Computed values

When hexagonal TaCr5 [P6/mmm] is calculated with r2SCAN meta-GGA (remark: without LO-TO splitting), the top zone-centre optical mode is 404 cm⁻¹. We ran DFT (PBEsol) on tetragonal SnAl2Se [I-42d] (+3% (110) biaxial strain) (remark: without LO-TO splitting) and found that its top zone-centre optical mode is 326 cm⁻¹. When WN [P63mc] is calculated with r2SCAN meta-GGA (remark: without LO-TO splitting), the top zone-centre optical mode is 640 cm⁻¹. We ran r2SCAN meta-GGA on cubic IrHfLiGe [F-43m] (+4.5% shear, axes [001] and [110]) (remark: without LO-TO splitting) and found that its top zone-centre optical mode is 423 cm⁻¹.